DFT (PBEsol) gives the band of the symmetric C-H stretch of CH3 bonded to Al (2 modes per cell) at the reacting site after the step Hf-O-H* + AlMe3 → Hf-O-AlMe2* + CH4 (earlier: HfCl4 binds at O-H and loses Cl as HCl, then H2O replaces the grafted group's Cl with OH, releasing HCl (three times)) on α-cristobalite SiO2(101) slab bearing 4.9 single silanols (≡Si-OH) per square nanometer of surface (1.6 nm² per periodic cell) (remark: such values missed their lab check in r2SCAN+rVV10; the product may have lower forms) an intensity-weighted mean harmonic frequency of 2929 cm⁻¹.